Calculated properties

Compound; Space group; Functional; Energy of mixing from Li3PS4 and Li3PSe4 in the I-42m structure [meV/atom]
Li3PSeS3; Cm, no. 8; PBE+D4; 2.172